{"compound": "CH2C(C)C(C)CH* fragmentation step giving CH2CC* + CHCC* on an Ru(10-11) slab", "method": "rev-vdW-DF2", "remark": "this method missed its lab check", "activation barrier from the adsorbed reactant [eV]": 0.86}